We ran a mean-field microkinetic model on RPBE//rev-vdW-DF2 (worse than guessing on published processes) on the thermal ALD cycle RuOF$_{4}$ / purge / CH$_{3}$CH$_{2}$OH / purge for Ru on Ru(0001) (doses: 10 Pa for 2 s then 100 Pa for 10 s, with 5 s purges) (remark: this model missed its lab check; no growth of Ru, with solid RuO2 favoured; that may be false, as this functional puts deposition too far uphill) and found that its net growth per cycle (GPC) of Ru at 100 °C is 0.00 atoms/nm², its net growth per cycle (GPC) of Ru at 200 °C is 0.00 atoms/nm² and its net growth per cycle (GPC) of Ru at 300 °C is 0.00 atoms/nm².